We ran rev-vdW-DF2 on adsorbed HF on Co/Si-terminated CoSi(100) (remark: this method missed its lab check) and found that its binding energy to the surface (negative if bound) is -0.27 eV.